{"formula": "LiIrNiGa", "sg": "F-43m", "case": "using the MgIrNiGa cell parameters", "xc": "PBEsol", "density of states within about 0.2 eV of the Fermi level [states/eV per atom]": 0.395, "mean Fermi velocity [10⁵ m/s]": 5.865, "shear modulus (Hill average) [GPa]": 52.65, "Young's modulus (Hill average) [GPa]": 135.2, "elastic constant C11 [GPa]": 144.3, "elastic constant C12 [GPa]": 83.90}
{"formula": "CaRhSe3", "sg": "Cmcm", "xc": "r2SCAN", "formation energy [eV/atom]": -1.03}
{"formula": "IrO3", "sg": "R-3c", "case": "+2% isotropic strain within the (11-20) plane", "xc": "LDA", "density of states within about 0.2 eV of the Fermi level [states/eV per atom]": 0.523}
{"formula": "KInS2", "sg": "Pna21", "case": "+2% (100) biaxial strain, out-of-plane dimension fixed", "xc": "r2SCAN", "mean distance to the nearest neighbour [Å]": 2.663, "shortest distance from S to its first shell of neighbours [Å]": 2.477, "longest distance from S to its first shell of neighbours [Å]": 2.508}
{"formula": "BaCaMnCoO5", "sg": "I4/mmm", "case": "-1% strain applied along the [001] axis", "xc": "HSE06", "net magnetic moment [μB/atom]": 0.78}
{"formula": "NiBeZn2S4", "sg": "I-42m", "xc": "PBEsol+DMFT", "largest lasting moment of a d shell in the paramagnet [μB]": 1.894, "largest instantaneous moment of a d shell [μB]": 1.934}
{"formula": "X2-Sc2SiO5", "case": "-0.75% isotropic strain within the (001) plane", "xc": "TASK", "computed smallest direct gap [eV]": 5.881}
{"formula": "Sn3Pt2Te10", "sg": "P-3m1", "xc": "LDA", "density of states within about 0.4 eV of the Fermi level [states/eV per atom]": 0.432}